* Ti₃AlC–monoclinic HfO₂–Ti₃AlC junction with all three layers (001)-oriented, model's 2 Al atoms bonded to eight Ti in the electrode in a stack: PBEsol on r²SCAN geometries (remark: atoms' shifts narrowly missed their lab check; one small model of the interface; the stack's own moments are left out; the frozen core made Al's shifts 12% off in test molecules) mean initial-state Al 2p binding-energy shift (relative to the mean line inside the electrode) -0.31 eV, lowest initial-state Al 2p binding-energy shift (relative to the mean line inside the electrode) -0.32 eV, highest initial-state Al 2p binding-energy shift (relative to the mean line inside the electrode) -0.30 eV